trigonal Cs₃H₂F in P3̄m1, no. 164, neutral Cs vacancy defect (next to 6 H), 24-atom cell by revTPSS => M_tot per cell 0.998 Bohr magnetons, maximum local spin moment 0.060 Bohr magnetons
tetragonal intermetallic NbPd₉Al₂ in P4/mmm, no. 123, Pd-site Au (site 2 of 4), 1 in 36 by DFT (r2SCAN) (remark: doubtful) => electronic DOS in a window of about ±0.4 eV centered on the Fermi energy 0.370 states/eV per atom
rhombohedral Zn₇Se₅Te₂ in R3m, no. 160, neutral Zn vacancy defect (site 7 of 7), 42-atom cell by DFT-PBEsol (remark: doubtful) => M_tot per cell 0.393 Bohr magnetons, maximum local spin moment 0.054 Bohr magnetons
HfMo2N3 in P6322, (10-10) surface, 4.3 Å film by HISS (remark: doubtful: it includes the strain energy of another functional's geometry) => surface energy 2.74 J/m²